DFT results

r²SCAN+rVV10 gives AsPS₃ [#160] a calculated density of 3.49 g/cc, a ΔE vs. competing phases of 236 meV/atom and a cohesion energy of 3.15 eV per atom.
r²SCAN+rVV10 predicts that Se₃Si₄ [#148] has a calculated density of 3.43 g/cc, a ΔE vs. competing phases of 39 meV/atom and a cohesion energy of 4.19 eV per atom.
r²SCAN+rVV10 gives SnTeTi [#129] a calculated density of 7.31 g/cc, a cohesion energy of 4.08 eV per atom and a density of states at the Fermi energy of 0.344 per eV per atom.
DFT (r2SCAN) predicts that CaSn(AsO4)2 [C2/m] has a calculated density of 4.46 g/cc, a ΔE vs. competing phases of 36 meV/atom and a cohesion energy of 4.70 eV per atom.
DFT (r2SCAN) predicts that CuIn₃Ir₂S₈ [#44] has a calculated density of 6.21 g/cc, a ΔE vs. competing phases of 18 meV/atom and a cohesion energy of 4.12 eV per atom.
In experiments on BiRhTe (pyrite type), the density is 10.61 g/cm³ (298 K, X-ray density). DFT (r2SCAN) gives BiRhTe [P213] a calculated density of 10.31 g/cc, a ΔE vs. competing phases of -73 meV/atom and a cohesion energy of 3.75 eV per atom.
BEEF-vdW predicts that AuLiZn₂ [#225] has a calculated density of 8.91 g/cc and a density of states at the Fermi energy of 0.27 per eV per atom.
DFT (r2SCAN) gives H₄PdRa₂ [#36] a calculated density of 6.72 g/cc and a cohesion energy of 2.79 eV per atom.
DFT (r2SCAN) predicts that CuNbO₃ [#161] has a calculated density of 6.12 g/cc, a ΔE vs. competing phases of 77 meV/atom and a cohesion energy of 5.87 eV per atom.
r²SCAN+rVV10 predicts that AgSbI4 [Imma] has a calculated density of 5.52 g/cc, a ΔE vs. competing phases of 20 meV/atom and a cohesion energy of 2.28 eV per atom.
DFT (r2SCAN) predicts that BaIn₂La [#139] has a calculated density of 6.19 g/cc, a ΔE vs. competing phases of 61 meV/atom, a cohesion energy of 3.24 eV per atom and a density of states at the Fermi energy of 0.43 per eV per atom.
r²SCAN+rVV10 predicts that cubic perovskite CaH₃K has a calculated density of 1.57 g/cc, a ΔE vs. competing phases of 44 meV/atom and a cohesion energy of 2.53 eV per atom.